Computed values

formula	symmetry	system	method	remark	result
loss of one H atom from adsorbed CH3CCH2 to the surface, forming CH3CCH* and H*, on Si-terminated TiSi2 (C54) (111)	-	-	RPBE//rev-vdW-DF2	-	energy barrier for the surface reaction from the adsorbed initial state 0.66 eV
single gas-phase pair of neutral Sc and Cs atoms	-	lowest state found, E(AB) − E(A) − E(B)	scalar-relativistic ωB97M-V	not checked against measurements	pair interaction energy at an interatomic distance of 0.6 Å 1075.9 eV; pair interaction energy at an interatomic distance of 0.7 Å 643.4 eV; pair interaction energy at an interatomic distance of 0.8 Å 413.8 eV; pair interaction energy at an interatomic distance of 0.9 Å 279.1 eV; pair interaction energy at an interatomic distance of 1 Å 191.6 eV; pair interaction energy at an interatomic distance of 1.1 Å 130.4 eV
rupture of the Si–N linkage upon OH⁻ attack on Si(NH2)2F–NH2 (a molecular model of silicon nitride) in aqueous media	-	microsolvated by 3 extra waters, 1 mol/L etchant, associative route	ωB97M-V/SMD//B3LYP-D4	this method missed its lab check; ωB97M-V's Si-N barriers are far below those from measured etch rates	gas-phase electronic component of the free-energy barrier at 25 °C -25.1 kJ mol⁻¹; contribution of implicit solvation to the free energy of activation at 25 °C 11.7 kJ mol⁻¹; zero-point correction to the Gibbs free energy barrier at 25 °C 17.8 kJ mol⁻¹; thermal enthalpy component of the free energy barrier at 25 °C -6.7 kJ mol⁻¹; entropic component of the activation free energy (−TΔS, 25 °C) 66.1 kJ mol⁻¹
O⁻ formation from gaseous WOBr3 by electron-induced ion-pair dissociation, leaving WBr3⁺	-	-	B2GP-PLYP-D3(BJ)//ωB97X-D3(BJ)	not checked against measurements; a ground state's spin is unsure	reaction threshold energy from thermochemistry at 0 K 13.80 eV
N at the asymmetric 52.2° grain boundary (3 -4 0)/(2 -11 10) (Σ75) in bcc Mo	-	lowest arrangement found, 5.37 solute atoms per nm²	LAK + Landauer transport	the same calculation in r2SCAN missed its lab check on pure metals' clean boundaries	solute-induced increase in specific grain boundary resistance 0.243 fΩ m²; specific resistance 1.24 fΩ m²; average electron reflection coefficient, incident from the (3 -4 0) grain 58.9 %; average electron reflection coefficient, incident from the (2 -11 10) grain 58.2 %; Landauer conductance per unit area 0.4713 ×10¹⁵ S/m²
single gas-phase pair of neutral Mo and Hg atoms	-	lowest state found, E(AB) − E(A) − E(B)	scalar-relativistic PBE0	not checked against measurements	pair interaction energy at an interatomic distance of 0.4 Å 7683.2 eV; pair interaction energy at an interatomic distance of 0.45 Å 5357.5 eV; pair interaction energy at an interatomic distance of 0.5 Å 3820.2 eV; pair interaction energy at an interatomic distance of 0.6 Å 2096.0 eV; pair interaction energy at an interatomic distance of 0.7 Å 1221.9 eV; pair interaction energy at an interatomic distance of 0.8 Å 725.4 eV
amorphous Si3N4 with 4.3 NH2 and 4.3 NH per nm²	-	reaction N-H* + HfCp2Me2 → N-Hf(C5H5)2Me* + CH4 (HfCp2Me2 = bis(cyclopentadienyl)dimethylhafnium) at a full inhibitor layer of acetylacetone (enol) (bound by Hacac + NH2* → C5H7O2* + NH3; 3.4 per nm²), less one molecule per cell,, 1.16 nm² cell	r2SCAN+rVV10	not checked against measurements; its edge-sharing tetrahedra may be unusually reactive; one patch of a glass that a learned potential made; the slab has a lower form	energy of the transition state with respect to the separated reactants 1.91 eV; activation barrier relative to the adsorbed state 2.72 eV; inhibitor-induced shift in transition-state energy (inhibited minus uninhibited surface, each at its best site) 1.84 eV; reaction energy from the separated reactants to the adsorbed products 0.42 eV; ΔEr for non-interacting reactants going to non-interacting products -0.48 eV
amorphous InGaZnO4 of low density (5.53 g/cm³)	-	O atom (bonded to 1 Ga and 2 Zn; 1.55 Å from the defect) at interstitial H (charge +1; as a hydroxyl; nearest metals Zn at 2.3 Å, Ga at 2.5 Å, In at 2.6 Å, Zn at 2.8 Å and In at 2.9 Å)	r2SCAN meta-GGA	such values missed their lab check; a learned potential made the glass	nuclear quadrupole coupling constant C_Q of ¹⁷O 3.10 MHz; asymmetry ηQ of the quadrupole coupling tensor 0.64
Ru occupying a Ni site at the coincidence-site-lattice Σ9 (221)[1-10] symmetric tilt boundary in CsCl-type NiAl	-	replacing the most tightly squeezed nickel atom, one solute atom for every 0.74 nm²	r2SCAN meta-GGA	not checked against measurements	E_seg relative to a substitutional site in bulk NiAl (negative if bound) 0.86 eV
dangling-bond center Ga2Al≡As• near the interface between Al2O3 and an As-terminated GaAs(001) substrate	-	1.0 Å into the GaAs from interface 2, the lower As-terminated (001) face of GaAs against Al2O3, total charge 0, reaction: As• + H2O → As-OH + H	LC-ωPBE	one path at one site in one model; the released atom ends up bonded, not free; an end point may not be fully relaxed; the end is hardly a minimum; more than one step, with one saddle converged; the products have a lower arrangement; not checked against measurements	barrier height for the reverse reaction 0.10 eV
EtSH adsorbed on bare bixbyite In2O3(111)	-	associative (non-dissociative) adsorption at 0.56 nm⁻²	RPBE-D3//r2SCAN+rVV10	not checked against measurements; at best metastable, as a reacted form is lower in r2SCAN+rVV10	electronic adsorption energy ΔE_ads, exothermic negative -0.84 eV
gas-phase dissociative electron attachment e⁻ + Hf(SiMe3)(OMe)3 → Hf(OMe)3 + SiMe3⁻	-	-	r2SCAN-D4//ωB97X-D3(BJ)	not checked against measurements	reaction threshold energy from thermochemistry at 0 K 1.89 eV
O⁻ formation from gaseous RhOBr by electron-induced ion-pair dissociation, leaving RhBr⁺	-	-	ωB97M-V//ωB97X-D3(BJ)	not checked against measurements; unsure, as CCSD(T) disagrees	reaction threshold energy from thermochemistry at 0 K 10.80 eV
low quartz (silica)	-	iridium-on-silicon substitution, global-minimum configuration found for each charge state	HSE06 hybrid DFT	the supercell may bias an open shell's anisotropy; not checked against measurements	P_min (q = 0), lowest principal value of the elastic dipole tensor Pij (P > 0 for expansion) -2.4 eV; intermediate eigenvalue of the elastic dipole tensor in charge state 0 (positive for lattice expansion) 6.5 eV; largest principal value of the elastic dipole tensor in charge state 0 (positive for lattice expansion) 16.5 eV
Heusler LuPd2Sn	-	-	RPBE + Boltzmann transport with electron-phonon scattering	the same calculation in r2SCAN missed its lab check on Hall coefficients for a constant mean free path	ordinary Hall coefficient for ωcτ ≪ 1 at 295 K (RH < 0 for electrons) 4.39 ×10⁻¹⁰ m³/C; μ_Hall (T = 295 K, e-ph scattering only) 11 cm²/(V s)
single adsorbed molybdenum atom on (110)-oriented copper strained 3% in biaxial tension	-	-	transition-state theory on r2SCAN+rVV10	not checked against measurements; the adatom is metastable, as it's lower once it enters or rearranges the surface; only a scale, as the barrier is under 3 kT	single-path hopping rate in the most favorable direction at 400 °C 1.2e+11 s⁻¹
gas-phase dissociative ionization e⁻ + Mo(NMe2) → Mo⁺ + NMe2 + 2 e⁻	-	-	B2GP-PLYP-D3(BJ)//ωB97X-D3(BJ)	not checked against measurements	reaction threshold energy from thermochemistry at 0 K 9.30 eV
tetragonal tungsten disilicide (WSi2)	I4/mmm, no. 139	randomly distributed O interstitials, concentration of 5.8 per 100 host sites	r2SCAN on PBEsol geometries	-	rough proportion of the projected density of states (PDOS) at the Fermi energy due to tungsten 76 %; rough proportion of the projected density of states (PDOS) at the Fermi energy due to silicon 21 %; rough proportion of the projected density of states (PDOS) at the Fermi energy due to oxygen 3 %
sapphire (alumina)	-	nitrogen-on-oxygen substitution, charge 0, spin 1/2, about C2 symmetry, nucleus: Al with 6 O at 1.85 to 2.02 Å, 4.69 Å from the atom with the most spin, mean of 2 alike	DD-PBE0 on HSE06 geometries	-	e²qQ/h of ²⁷Al 2.66 MHz; Voronoi spin population of the atom 0.002 electrons
adsorbed NH3 on the Al/Sc-terminated (111) surface of Al3Sc	-	cell cross-section 1.16 nm^2	rev-vdW-DF2	at best metastable in rev-vdW-DF2; a forced packing, past saturation	work function of the adsorbate-covered surface at 6.0 per nm² 2.31 eV; layer-averaged Bader charge of the adsorbates at a surface density of 6.0 nm⁻² -0.17 e
otherwise hydrogen-covered silicon (001)-(2×1) surface	-	reaction BH3(g) → BH2* + H* (dissociative adsorption) at neighbouring atoms of two dimers in one row (bare Si and bare Si), periodic surface cell, 2.36 nm²	RPBE//r2SCAN+rVV10	not checked against measurements	product energy referenced to the separated reactants -1.95 eV
amorphous In-Ga-Zn oxide (In:Ga:Zn = 5:1:3)	-	O atom (bonded to 2 In and 2 Zn; 3.02 Å from the defect) at an O vacancy holding one H (charge -1; as H on metal; the missing O was bonded to 3 In and 1 Zn; nearest metals In at 1.9 Å, Zn at 2.3 Å, In at 2.3 Å, In at 2.5 Å and In at 3.7 Å)	r2SCAN meta-GGA	such values missed their lab check; a learned potential made the glass; it may ionize in a larger cell; metals trap two of the electrons, and in HSE06 such forms are almost never as stable as charge +1	nuclear quadrupole coupling constant C_Q of ¹⁷O 1.96 MHz; asymmetry ηQ of the quadrupole coupling tensor 0.55
Ga-As bond breaking by H2O in the water-solvated Ga(OH)2(H2O)-AsH2 cluster model of GaAs	-	1 further explicit water, in pure water, hydrolysis	LC-ωPBE-D3(BJ)/SMD//B3LYP-D4	this method missed its lab check; the metal has fewer neighbors than in many solids, so may react far more easily than its film; the metal may hold too few waters; ωB97M-V's barriers on metals are below measured ones	ΔG‡ at 25 °C (maximum rise in G from the reactants or any prior minimum) 68.0 kJ mol⁻¹; log10(k_Eyring/s⁻¹) per bond at 25 °C in pure water 0.9
H2O on the diamond (100) (2×1) reconstructed surface with each dimer atom capped by one H	-	associative (non-dissociative) adsorption at 0.99 nm⁻²	RPA@PBEsol//r2SCAN+rVV10	not checked against measurements	electronic adsorption energy ΔE_ads, exothermic negative -0.08 eV
rhombohedral yttrium oxyfluoride	-	antimony-on-yttrium substitution	r2SCAN with HSE06 band edges	the host's gap may be too narrow	ε(+2/0) − Ev 2.40 eV; Ec − ε(+2/0) 4.24 eV
gas-phase dissociative ionization e⁻ + SnMeF2 → SnF2⁺ + CH3 + 2 e⁻	-	-	CCSD(T)//ωB97X-D3(BJ)	not checked against measurements	reaction threshold energy from thermochemistry at 0 K 11.87 eV
Ru(0001) (clean surface)	-	C atom (bonded to 2 H, N and C; C-N 1.47 Å, C-C 1.52 Å; one of 3 alike) of intact adsorbed Hf(NEtMe)4, areal coverage of 0.63 per square nanometer	RPBE ΔSCF on r2SCAN+rVV10 geometries	not checked against measurements	core-level C 1s binding-energy shift (relative to C bonded to 2 H, N and C in gaseous Hf(NEtMe)4, after adding the adsorbate-free surface's work function) -0.52 eV
gas-phase reaction TiCp2Et2 → TiCp2Et + Et	-	-	a collision-limit estimate on PBE0-D3(BJ)	not checked against measurements	upper-limit estimate of log10(k∞ / s⁻¹) at T = 200 °C 5.2; upper-limit estimate of log10(k∞ / s⁻¹) at T = 300 °C 7.9; upper-limit estimate of log10(k∞ / s⁻¹) at T = 400 °C 9.8
4H-silicon carbide	P63mc, no. 186	defect pair of carbon on the silicon site and a nitrogen-on-carbon substitution, 4H polytype, charge +1, on the Si site with 4 C at 1.88 to 1.89 Å and the C site with 4 Si at 1.88 to 1.90 Å, atom: C with 3 C at 1.53 Å, part of the defect	r2SCAN meta-GGA	-	QTAIM atomic charge of C in the ground state 0.03 e
the gas-phase reaction Ba(MeCp)2 → Ba(MeCp) + MeCp	-	-	a collision-limit estimate on PBE0-D3(BJ)	not checked against measurements	upper-limit estimate of log10(k∞ / s⁻¹) at T = 200 °C -18.9; upper-limit estimate of log10(k∞ / s⁻¹) at T = 300 °C -12.1; upper-limit estimate of log10(k∞ / s⁻¹) at T = 400 °C -7.4
Σ5 (001) twist grain boundary in bcc Ta	-	-	r2SCAN meta-GGA	this method missed its lab check	GB energy 1.249 J/m2; excess volume divided by interface area, δV 0.31 Å
orthorhombic Pca2₁ HfO2	-	(101) film at +2% in-plane biaxial strain, single-domain switching, polar and nonpolar (spacer) layers trading places	r2SCAN+rVV10	not checked against measurements	switched charge density along c divided by two (Ps) 48.7 μC/cm²; out-of-plane component of the spontaneous polarization (Ps) 34.4 μC/cm²